First-principles data

[GGA-PBEsol] tetragonal germanium oxide, interstitial Ag (Agᵢ), at the energy minimum of the migration path (remark: not checked against measurements): trace of the relaxation volume tensor for q = +2, EF at the VBM = 23.7 Å3, defect relaxation volume in charge state +2 at EF = E_CBM = 40.1 Å3
[r²SCAN] corundum (aluminium oxide), Se dopant on an O site (Se_O), most favourable atomic arrangement for each defect charge (remark: not checked against measurements): defect relaxation volume for q = 0 = 18.5 Å3, strain derivative of the formation energy in charge state 0 under tensile biaxial strain in the (001) plane = -468 meV/%, strain derivative of the defect formation energy for uniaxial stress along [100] (tensile strain positive), charge state 0, minimum over defect orientations = -168 meV/%, dE_f/dε for uniaxial stress ∥ [100] (ε > 0 in tension, q = 0, max. over orientations) = -163 meV/%
[r²SCAN] alpha-quartz silicon dioxide, O–S defect pair (Oᵢ–S_O), most favourable atomic arrangement for each defect charge (remark: not checked against measurements): trace of the relaxation volume tensor for q = -2, EF at the VBM = 53.6 Å3, defect relaxation volume in charge state -2 at EF = E_CBM = 23.7 Å3, change in formation energy per unit tensile biaxial strain in the (001) plane for charge state -2 with the Fermi level at the valence band maximum = -239 meV/%, rate of change of the formation energy with uniaxial-stress tensile strain along [100], q = -2, Fermi energy at the valence band edge, lowest value over orientations = -127 meV/%, max. dE_f/dε over orientations (uniaxial stress ∥ [100], tensile ε > 0, q = -2, EF = E_VBM) = -46 meV/%
[HSEsol] ZrSiO₄ (zirconium orthosilicate) in I4₁/amd, no. 141, P–Al defect pair (P_Si–Al_Si), most favourable atomic arrangement for each defect charge (remark: not checked against measurements): trace of the relaxation volume tensor for q = +1, EF at the VBM = 3.3 Å3, defect relaxation volume in charge state +1 at EF = E_CBM = 7.3 Å3
[DD-r²SCAN] GaN (gallium(III) nitride), Be–Fe defect pair (Beᵢ–Fe_Ga), most favourable atomic arrangement for each defect charge (remark: not checked against measurements): trace of the relaxation volume tensor for q = +1, EF at the VBM = 7.2 Å3, defect relaxation volume in charge state +1 at EF = E_CBM = 13.3 Å3, change in formation energy per unit tensile biaxial strain in the (001) plane for charge state +1 with the Fermi level at the valence band maximum = -99 meV/%, rate of change of the formation energy with uniaxial-stress tensile strain along [100], q = +1, Fermi energy at the valence band edge, lowest value over orientations = -35 meV/%, max. dE_f/dε over orientations (uniaxial stress ∥ [100], tensile ε > 0, q = +1, EF = E_VBM) = -31 meV/%
[DD-r²SCAN] zinc-blende InP in F-43m, Ta on In's site, in its lowest form at each charge: trace of the relaxation volume tensor for q = +1, EF at the VBM = -2.9 Å3, defect relaxation volume in charge state +1 at EF = E_CBM = 11.2 Å3, minimum dE_f/dε over defect orientations for biaxial tensile strain in the (001) plane, q = +1, EF at the VBM = 7 meV/%, largest (most positive) strain derivative of the formation energy among defect orientations, (001) biaxial tension, charge state +1, Fermi level at the valence band maximum = 20 meV/%, rate of change of the formation energy with uniaxial-stress tensile strain along [110], q = +1, Fermi energy at the valence band edge, lowest value over orientations = 4 meV/%, max. dE_f/dε over orientations (uniaxial stress ∥ [110], tensile ε > 0, q = +1, EF = E_VBM) = 10 meV/%
[DD-r²SCAN] ZnO (zinc(II) oxide), vacancy–In defect pair (V_Zn–In_Zn), most favourable atomic arrangement for each defect charge (remark: not checked against measurements): trace of the relaxation volume tensor for q = +1, EF at the VBM = 10.3 Å3, defect relaxation volume in charge state +1 at EF = E_CBM = 12.7 Å3, change in formation energy per unit tensile biaxial strain in the (001) plane for charge state +1 with the Fermi level at the valence band maximum = -182 meV/%, rate of change of the formation energy with uniaxial-stress tensile strain along [100], q = +1, Fermi energy at the valence band edge, lowest value over orientations = -51 meV/%, max. dE_f/dε over orientations (uniaxial stress ∥ [100], tensile ε > 0, q = +1, EF = E_VBM) = -49 meV/%
[r²SCAN] RuO₂ (ruthenium oxide) in P4₂/mnm, no. 136, interstitial F (Fᵢ), ground-state configuration, 3 Ru and 4 O around F, matrix O forced out of lattice positions (remark: run without spin, though r2SCAN would give the crystal moments; rough, from a coarse k-mesh): V_rel = 1.5 Å3
[r²SCAN] fluorite calcium fluoride, Na–Na defect pair (Na_Ca–Na_Ca), most favourable atomic arrangement for each defect charge (remark: not checked against measurements): trace of the relaxation volume tensor for q = -1, EF at the VBM = 3.4 Å3, defect relaxation volume in charge state -1 at EF = E_CBM = -7.4 Å3
[r²SCAN] monoclinic hafnium dioxide, vacancy–Y defect pair (V_O–Y_Hf), most favourable atomic arrangement for each defect charge (remark: not checked against measurements): trace of the relaxation volume tensor for q = +1, EF at the VBM = 5.0 Å3, defect relaxation volume in charge state +1 at EF = E_CBM = 5.9 Å3, change in formation energy per unit tensile biaxial strain in the (001) plane for charge state +1 with the Fermi level at the valence band maximum = -66 meV/%, formation energy change per unit tensile strain under [100] uniaxial stress, q = +1, EF at the valence band maximum = -6 meV/%
[DD-r²SCAN] hexagonal La2O3 in P-3m1, Ge on La's site next to Hf on La's site, in its lowest form at each charge (remark: not checked against measurements): trace of the relaxation volume tensor for q = +2, EF at the VBM = -6.6 Å3, defect relaxation volume in charge state +2 at EF = E_CBM = -5.7 Å3, change in formation energy per unit tensile biaxial strain in the (001) plane for charge state +2 with the Fermi level at the valence band maximum = 418 meV/%, rate of change of the formation energy with uniaxial-stress tensile strain along [100], q = +2, Fermi energy at the valence band edge, lowest value over orientations = 79 meV/%, max. dE_f/dε over orientations (uniaxial stress ∥ [100], tensile ε > 0, q = +2, EF = E_VBM) = 81 meV/%
[DD-r²SCAN] hafnon (hafnium orthosilicate), P–P defect pair (P_Si–P_Si), most favourable atomic arrangement for each defect charge (remark: not checked against measurements): defect relaxation volume for q = 0 = 2.4 Å3, strain derivative of the formation energy in charge state 0 under tensile biaxial strain in the (001) plane = -13 meV/%, strain derivative of the defect formation energy for uniaxial stress along [100] (tensile strain positive), charge state 0, minimum over defect orientations = -9 meV/%, dE_f/dε for uniaxial stress ∥ [100] (ε > 0 in tension, q = 0, max. over orientations) = -2 meV/%
[HSE] monoclinic gallia, S–C defect pair (S_O–C_O), most favourable atomic arrangement for each defect charge (remark: not checked against measurements): defect relaxation volume for q = 0 = 15.7 Å3, strain derivative of the formation energy in charge state 0 under tensile biaxial strain in the (001) plane = -384 meV/%, formation energy change per unit tensile strain under [100] uniaxial stress, defect charge 0 = -101 meV/%
[r²SCAN] diamond cubic Si in Fd-3m, Zn on Si's site next to interstitial Cr, in its lowest form at each charge: trace of the relaxation volume tensor for q = -1, EF at the VBM = 7.2 Å3, defect relaxation volume in charge state -1 at EF = E_CBM = 10.0 Å3, change in formation energy per unit tensile biaxial strain in the (001) plane for charge state -1 with the Fermi level at the valence band maximum = -55 meV/%, rate of change of the formation energy with uniaxial-stress tensile strain along [110], q = -1, Fermi energy at the valence band edge, lowest value over orientations = -30 meV/%, max. dE_f/dε over orientations (uniaxial stress ∥ [110], tensile ε > 0, q = -1, EF = E_VBM) = -21 meV/%
[r²SCAN] Ni₂Si (dinickel silicide) in Pnma, no. 62, interstitial Cl (Clᵢ), Cl at its preferred site, with 4 Ni and 2 Si in its coordination shell (remark: rough, from a coarse k-mesh): V_rel = 22.8 Å3
[r²SCAN] zincblende zinc(II) sulfide in F4̄3m, no. 216, Al–Al defect pair (Al_Zn–Al_Zn), most favourable atomic arrangement for each defect charge (remark: not checked against measurements): defect relaxation volume for q = 0 = 1.4 Å3, lower bound over defect orientations of the formation energy change per unit tensile biaxial strain in the (001) plane, defect charge 0 = -19 meV/%, max. slope of formation energy vs. (001) biaxial tensile strain across orientational variants of the defect, charge 0 = 21 meV/%, strain derivative of the defect formation energy for uniaxial stress along [110] (tensile strain positive), charge state 0, minimum over defect orientations = -10 meV/%, dE_f/dε for uniaxial stress ∥ [110] (ε > 0 in tension, q = 0, max. over orientations) = 25 meV/%